First-principles data

dibarium nitride in R$\bar{3}$m was studied in r2SCAN+D3(BJ), where its mean density of states in a window of roughly ±0.2 eV centred on E$_{F}$ equals 0.556 states/eV per atom and its avg. Fermi velocity v$_{F}$ equals 3.010 10⁵ m/s.
an Au$_{2}$Ag(11$\bar{2}$0) slab in P$\bar{3}$m1 (slab thickness = 5.8 Å) was studied in DFT (PBE) (remark: doubtful), where its mean density of states in a window of roughly ±0.2 eV centred on E$_{F}$ equals 0.409 states/eV per atom.
an Al$_{3}$N$_{2}$As(11$\bar{2}$0) slab in P3m1 (slab thickness = 9.8 Å) was studied in DFT (PBEsol), where its mean density of states in a window of roughly ±0.2 eV centred on E$_{F}$ equals 0.061 states/eV per atom.
a Si$_{2}$CGe(1 0 0) slab in P$\bar{4}$m2 (slab thickness = 8.7 Å) was studied in DFT (PBEsol), where its mean density of states in a window of roughly ±0.2 eV centred on E$_{F}$ equals 0.204 states/eV per atom.
The (001) surface of Ta2NbSi6 in C222 (19.7 Å film) was studied in r2SCAN meta-GGA, where its mean density of states in a window of roughly ±0.2 eV centred on E$_{F}$ equals 0.528 states/eV per atom.
Within rev-vdW-DF2, TaAsCl in R3m is found to have a mean density of states in a window of roughly ±0.2 eV centred on E$_{F}$ of 0.547 states/eV per atom and an avg. Fermi velocity v$_{F}$ of 3.594 10⁵ m/s.
Within DFT (PBEsol), the (0001) surface of Lu in P63/mmc (13.4 Å film) is found to have a mean density of states in a window of roughly ±0.2 eV centred on E$_{F}$ of 2.214 states/eV per atom.
FeB-type hafnium monosilicide was studied in DFT (PBEsol), where its mean density of states in a window of roughly ±0.2 eV centred on E$_{F}$ equals 0.218 states/eV per atom.
Within DFT (PBEsol), the (110) surface of β-LiPb in Pm-3m (9.9 Å film) is found to have a mean density of states in a window of roughly ±0.2 eV centred on E$_{F}$ of 0.464 states/eV per atom.
Within DFT-LDA, the (11-20) surface of delafossite PdCoO2 in R-3m (8.6 Å film) is found to have a mean density of states in a window of roughly ±0.2 eV centred on E$_{F}$ of 0.584 states/eV per atom.
cubic lutetium dihydride was studied in DFT (PBE), where its mean density of states in a window of roughly ±0.2 eV centred on E$_{F}$ equals 0.191 states/eV per atom and its avg. Fermi velocity v$_{F}$ equals 7.234 10⁵ m/s.
Within DFT (PBEsol), CaBi2 in Cmcm (remark: doubtful) is found to have a mean density of states in a window of roughly ±0.2 eV centred on E$_{F}$ of 0.397 states/eV per atom.